Computed values

Within HSE, hexagonal Ga2MgN2 (space group P6_3/mmc, No. 194) is found to have a magnetic moment of 0.00 μ_B/atom. Within GGA-PBEsol, NaSr2N (space group P-3m1) is found to have a magnetic moment of 0.00 μ_B/atom. Within r2SCAN+rVV10, monoclinic Sn2NaBr5 (space group P2_1/m, No. 11) is found to have a magnetic moment of 0.00 μ_B/atom. Within GGA-PBEsol, orthorhombic Bi2Tl (space group Cmmm, No. 65) is found to have a magnetic moment of 0.00 μ_B/atom. Within r²SCAN, Na2Ca2NCl3 (space group P-3m1) is found to have a magnetic moment of 0.00 μ_B/atom. monoclinic Hf2MgS4 (space group P2/m, No. 10) was studied in r²SCAN, where its magnetic moment equals 0.00 μ_B/atom. Within r²SCAN, tetragonal AgLiBr2 (space group P-4m2, No. 115) is found to have a magnetic moment of 0.00 μ_B/atom. Within r²SCAN, cubic ordered Zr0.5Ti0.5Al3 (space group Fm-3m, No. 225) is found to have a magnetic moment of 0.00 μ_B/atom. Within r²SCAN, orthorhombic NiLuC2 (space group Amm2, No. 38) is found to have a magnetic moment of 0.00 μ_B/atom. Within r²SCAN, PtGeTe (space group P213) is found to have a magnetic moment of 0.00 μ_B/atom. trigonal NbHg4Cl6 (space group P-31m, No. 162) was studied in r2SCAN+rVV10, where its magnetic moment equals 0.00 μ_B/atom. Within r²SCAN, orthorhombic PbSi3O8 (space group Immm, No. 71) is found to have a magnetic moment of 0.00 μ_B/atom. rhombohedral LuAlB2O6 (space group R-3, No. 148) was studied in r²SCAN, where its magnetic moment equals 0.00 μ_B/atom. NaAlSe2 (space group I-42d) was studied in HSE, where its magnetic moment equals 0.00 μ_B/atom. Within r2SCAN+rVV10, orthorhombic PtPdLi2 (space group Pnnm, No. 58) is found to have a magnetic moment of 0.00 μ_B/atom. Within r²SCAN, tetragonal Ir2YbSi2 (space group I4/mmm, No. 139) (remark: the magnetic order is undecided) is found to have a magnetic moment of 0.05 μ_B/atom. Within r²SCAN, orthorhombic TlAg2Ba (space group Pmma, No. 51) is found to have a magnetic moment of 0.00 μ_B/atom. Within HSE, cubic ZnC2N2 (space group P-43m, No. 215) is found to have a magnetic moment of 0.00 μ_B/atom. orthorhombic AgPO3 (space group P2_12_12_1, No. 19) was studied in r²SCAN, where its magnetic moment equals 0.00 μ_B/atom. Within r²SCAN, tetragonal MoZnCa2N4 (space group I-4, No. 82) is found to have a magnetic moment of 0.00 μ_B/atom. Within HSE, trigonal ScPb2SbO6 (space group P312, No. 149) is found to have a magnetic moment of 0.00 μ_B/atom. monoclinic ordered SrCd0.5Zn0.5O2 (space group Cm, No. 8) was studied in r²SCAN, where its magnetic moment equals 0.00 μ_B/atom. rhombohedral Ca3Sb2Te2S4 (space group R-3m, No. 166) was studied in r2SCAN+rVV10, where its magnetic moment equals 0.00 μ_B/atom. Y3S4 (space group Pm-3m) was studied in r²SCAN, where its magnetic moment equals 0.00 μ_B/atom.